DFT results

Bi1 Mg2 O6 Sc1 in R3, no. 146 by HSEsol → atomic volume 11.2 A^3/atom